Computed values

- Hf₅C₃N₂ (R-3m): DFT-r2SCAN cell volume per atom 12.2 Å³ per atom